Computed values

[ωB97M-V//r²SCAN+rVV10] surface-fluorinated α-Al2O3(0001), 15.3 F nm⁻², ligand transfer F* + TiCl4 → Cl* + TiFCl3, which hands Cl to a top Al atom (originally bonded to 3 O and 3 F; already with 1 Cl in place of as many F), 1.37 nm² cell (remark: r2SCAN+rVV10 missed its lab check on barriers; a higher saddle may lie on the way; a surface atom is also pulled from its site): intrinsic activation energy (relative to the adsorbed reactant) = 2.14 eV, TS energy relative to separated reactants = 1.74 eV, reverse activation barrier relative to the adsorbed products = 0.20 eV
[RPBE//r²SCAN+rVV10] clean GaAs(110), reaction AsH3(g) → AsH2* + H* (dissociative adsorption; AsH2 goes to the Ga atom and H to the Sb atom) at two bonded surface atoms (bare Ga and bare Sb), 1.35 nm² cell (remark: r2SCAN+rVV10 missed its lab check on barriers): activation barrier from the adsorbed state = 1.04 eV, transition state energy with respect to the isolated reactants = 1.01 eV, reverse barrier = 0.51 eV
[HSE06-D3(BJ)//r²SCAN+rVV10 with a ωB97M-V cluster correction] a-SiO2 (4.1 OH/nm²), reaction O-H* + O-P(NMe2)2* → (O)2P(NMe2)* + HNMe2 (later ligand exchange; following O-H* + P(NMe2)3 → O-P(NMe2)2* + HNMe2; the grafted P is bonded to one O of the surface), 1.45 nm² cell (remark: r2SCAN+rVV10 missed its lab check on barriers; a lower path may exist; one patch of a glass that a learned potential made): activation energy E_a = 1.31 eV, activation barrier for the reverse reaction, starting from the adsorbed products = 1.76 eV
[r²SCAN+rVV10] fluorinated bixbyite In2O3(111), F areal density 3.4 × 10¹⁴ cm⁻², ligand transfer F* + Sn(acac)2 → acac* + SnF(acac), which hands acac to a top In atom (originally bonded to 3 O and 3 F), 1.78 nm² cell (remark: this method missed its lab check on barriers; a higher saddle may lie on the way; a lower path may exist; the barrier may be largely the molecule's release from another site; the reagent may bind far more strongly at the surface's O): intrinsic activation energy (relative to the adsorbed reactant) = 0.91 eV
[r²SCAN+rVV10] Ge(110) with a single hydrogen atom chemisorbed on each first-layer germanium atom, etch step (*Ge)(*GeH)GeF2 + HF(g) + H2O(g) → (*GeH)GeF3 + *GeH + H2O(g) (HF breaking the Ge-Ge back bond, with H2O as the proton's relay; once the site has reacted with 1 HF), 1.36 nm² cell (remark: this method missed its lab check on barriers; a higher saddle may lie on the way; other bonds change too): energy barrier from the adsorbed reactants to the transition state = 4.03 eV, barrier height relative to the separated reactants = 2.99 eV, E_a,rev (from adsorbed products) = 2.62 eV
[HSE06-D3(BJ)//r²SCAN+rVV10 with a ωB97M-V cluster correction] Br/Si(100)-(2×1) with Br-Si-Si-Br dimers, etch step (*Si)2(*SiBr)SiBr + MeOH(g) → (*Si)2(*SiBr)Si(OCH3) + HBr(g) (MeOH replacing Br), 1.18 nm² cell (remark: r2SCAN+rVV10 missed its lab check on barriers): energy barrier from the adsorbed reactants to the transition state = 0.91 eV, barrier height relative to the separated reactants = 0.70 eV, E_a,rev (from adsorbed products) = 0.78 eV, maximum energy increase from any state to any later state along the reaction path, counting desorption = 0.91 eV
[rev-vdW-DF2 on r²SCAN+rVV10 geometries] hydrogenated amorphous silicon, with 10% H (modelled as H12Si108), reaction Si-H + NH3 → Si-NH2 + H2 of one molecule with one Si-H bond, at one 1.5 Å bond picked for a low transition state, with the attacked Si bonded to H at 1.50, Si at 2.32, Si at 2.36 and Si at 2.37 Å, and the leaving H to 1 Si (remark: barely checked against measurements; a learned potential made the glass; probably about 0.2 eV too low, to judge by coupled cluster on molecules; the highest of 2 saddles): transition-state energy above the molecule's lowest state beside the bond = 0.55 eV
[rev-vdW-DF2//r²SCAN+rVV10] β-Si3N4(0001) with 6.0 NH2 and 6.0 NH per nm², reaction N-H* + Ti(OMe)4 → N-Ti(OMe)3* + MeOH (first ligand exchange), 1.50 nm² cell (remark: r2SCAN+rVV10 missed its lab check on barriers): E_a (from the adsorbed state) = 0.65 eV, E_TS relative to the separated reactants = -0.09 eV, activation barrier for the reverse reaction, starting from the adsorbed products = 0.25 eV, overall barrier height including desorption, max(E_j − E_i) over all states i and later states j = 0.90 eV
[rev-vdW-DF2//r²SCAN+rVV10] H-terminated InN(0001) apart from the reaction site, reaction AlCH3(g) + NH2* → NH(AlH(CH3))* (insertion in a surface bond) at a surface In atom, H on three top atoms in four, a neighbouring In bears H, 1.30 nm² cell (remark: not checked against measurements; its electronic state is in doubt; the path was followed in a higher electronic state; the surface has already gained unpaired spins; the surface rearranged as it relaxed): activation barrier from the adsorbed state = 1.42 eV
[RPBE//r²SCAN+rVV10] OH/H-terminated GaN(10-10) (one OH per surface Ga, one H per surface N), etch step *NH + HF(g) → F (on 1 Ga) + *NH-H (HF splitting its H-F bond), 0.99 nm² cell (remark: not checked against measurements): energy barrier from the adsorbed reactants to the transition state = 2.03 eV, barrier height relative to the separated reactants = 1.60 eV, reverse barrier = 0.24 eV
[rev-vdW-DF2//r²SCAN+rVV10] bare AlN(10-10), etch step *AlBr + HBr(g) → *AlBr-Br + H (on 1 N), where Br is shared with Al (HBr splitting its H-Br bond; once the site has reacted with 1 HBr), 0.93 nm² cell (remark: not checked against measurements; a barrierless path may exist; the molecule first splits at other atoms): E_act (from an intermediate) = 0.19 eV, barrier height relative to the separated reactants = -0.70 eV
[ωB97M-V//r²SCAN+rVV10] clean β2(2×4)-reconstructed GaAs(001), reaction PH3(g) → PH2* + H* (dissociative adsorption) at the two atoms of one dimer (bare As and bare As), the dimer is a top one, 2.55 nm² cell (remark: r2SCAN+rVV10 missed its lab check on barriers): activation barrier, largest rise from a minimum to a saddle = 1.84 eV
[RPBE//r²SCAN+rVV10] bare Cu(111) surface, reaction N2H4 → NH2* + NH2* (dissociative adsorption), 0.88 nm² cell (remark: r2SCAN+rVV10 missed its lab check on barriers): activation barrier from the adsorbed state = 0.83 eV, transition state energy with respect to the isolated reactants = 0.87 eV, reverse barrier = 1.60 eV, effective energy barrier (largest climb from any state to any later state on the path) = 0.87 eV
[r²SCAN+rVV10] unpassivated β-Ga2O3 (010) surface, etch step *GaF + HF(g) → *GaF-F + H (on 1 O), where F is shared with Ga (HF splitting its H-F bond; once the site has reacted with 1 HF), 1.37 nm² cell (remark: not checked against measurements; a barrierless path may exist; a higher saddle may lie on the way; a lower path may exist; a surface atom is also pulled from its site; the molecule first splits at other atoms; the saddle covers only a later part of the step; the surface is metastable, as it has a lower form): reaction barrier relative to the initial structure of the pathway = 0.62 eV, barrier height relative to the separated reactants = -1.04 eV
[r²SCAN+rVV10] amorphous SiOCN (hydrogen content 11 at.%, cell composition Si40O40N18C10H14), reaction Si-C + CH3OH → Si-OCH3 + H-C of one molecule with one Si-C bond, at the bond with the lowest transition state found (remark: barely checked against measurements; the glass is a bond-switching model; probably about 0.2 eV too low, to judge by coupled cluster on molecules): transition-state energy above the molecule's lowest state beside the bond = 0.11 eV
[HSE06-D3(BJ)//r²SCAN+rVV10] clean (110)-oriented InP surface, reaction GaCl3(g) → GaCl2* + Cl* (dissociative adsorption; GaCl2 goes to the P atom and Cl to the In atom) at two bonded surface atoms (bare In and bare P), 1.47 nm² cell (remark: r2SCAN+rVV10 missed its lab check on barriers): activation barrier from the adsorbed state = 0.84 eV, transition state energy with respect to the isolated reactants = -1.87 eV, reverse barrier = 0.26 eV
[r²SCAN+rVV10] β2 phase of the otherwise clean InAs(001)-(2×4) surface, reaction AsH2C(CH3)3(g) + Cl* → AsHC(CH3)3* + HCl(g) (exchange with a surface group; the molecule's H atom bonds to the surface group's Cl atom, and the rest of the molecule stays on the surface) at a surface In atom at the trench's edge, a neighbouring As bears H, 2.96 nm² cell (remark: not checked against measurements; a lower path may exist; the saddle may be that of another motion): activation barrier from the adsorbed state = 1.34 eV, transition state energy with respect to the isolated reactants = 0.29 eV, E_a,rev (from adsorbed products) = 0.03 eV, energetic span δE, max(E_j − E_i) with state j after state i, desorption included = 1.91 eV
[HSE06-D3(BJ)//r²SCAN+rVV10] LaF3(0001), ligand transfer F* + HI → I* + HF, which hands I to a top La atom (originally bonded to 9 F), 1.33 nm² cell (remark: r2SCAN+rVV10 missed its lab check on barriers; a higher saddle may lie on the way; a lower path may exist; other bonds change too; the saddle may be that of another motion): intrinsic activation energy (relative to the adsorbed reactant) = 0.01 eV, TS energy relative to separated reactants = -0.46 eV, reverse activation barrier relative to the adsorbed products = 0.43 eV
[RPBE//r²SCAN+rVV10] a-HfO2 with 6.7 OH/nm², reaction O-H* + Ta(NtBu)(NEt2)3 → O-Ta(NtBu)(NEt2)2* + HNEt2 (first ligand exchange), 1.19 nm² cell (remark: r2SCAN+rVV10 missed its lab check on barriers; a barrierless path may exist; crowded by its periodic images; one patch of a glass that a learned potential made): activation barrier from the adsorbed state = 0.08 eV, transition state energy with respect to the isolated reactants = 1.34 eV
[HSE06-D3(BJ)//r²SCAN+rVV10] fivefold site on the (100) surface of ScF3, ligand transfer F* + SiCl4 → Cl* + SiFCl3, which hands Cl to a top Sc atom (originally bonded to 5 F), 1.62 nm² cell (remark: r2SCAN+rVV10 missed its lab check on barriers): intrinsic activation energy (relative to the adsorbed reactant) = 0.36 eV, TS energy relative to separated reactants = -0.32 eV, reverse activation barrier relative to the adsorbed products = 0.46 eV
[r²SCAN+rVV10] Si30B8O72 glass (a borosilicate with cation ratio B:Si = 4:15), reaction Si-O + NH3 → Si-NH2 + H-O of one molecule with one Si-O bond, mean over 3 typical bonds (remark: barely checked against measurements; the glass is a bond-switching model; probably about 0.2 eV too low, to judge by coupled cluster on molecules; at some sites it includes the molecule's move from another atom, where it may react more easily): transition-state energy above the molecule's lowest state beside the bond = 2.02 eV
[rev-vdW-DF2//r²SCAN+rVV10] hydroxylated wurtzite ZnO(0001) surface with a bridging OH density of 5.6 nm⁻², reaction O-GaCl2* + H2O → O-GaCl(OH)* + HCl (co-reactant's ligand exchange; following O-H* + GaCl3 → O-GaCl2* + HCl; the grafted Ga is bonded to one O and one OH of the surface), 1.08 nm² cell (remark: r2SCAN+rVV10 missed its lab check on barriers; the barrier may be largely the molecule's release from another site; the polar slab has an unscreened field; the products lie above the transition state; the reference surface relaxed to a lower form; the saddle covers only part of the step): activation barrier from the adsorbed state = 1.28 eV, transition state energy with respect to the isolated reactants = 0.21 eV